DFT results

According to r2SCAN+U and HSE06, Y3FeO6 (space group Cmc21, no. 36) has a maximum e33 over all directions of 0.25 C/m2, a maximum longitudinal piezoelectric strain coefficient of 2.0 pC/N, a largest shear piezoelectric modulus d of 4.7 pC/N, an absolute value of the hydrostatic piezoelectric charge coefficient of 0.1 pC/N, a longitudinal g_max of 16.0 mV m/N and a max. thickness-mode k² of 0.2 %.